1. AcOCl [P4/nmm], (100) surface, 8.4 Å film: HSE electron affinity 1.20 eV
2. GeP, free-standing 2D crystal: GGA-PBEsol electron affinity 4.42 eV
3. monoclinic LaCN$_{2}$F(110) slab [P2$_{1}$/m, no. 11], 9.4 Å thick layer: HISS electron affinity 1.60 eV
4. ordered ReS₁.₅Se₀.₅ [P1̄], nanosheet, number of layers: 1: HSE06+D3(BJ) electron affinity 4.31 eV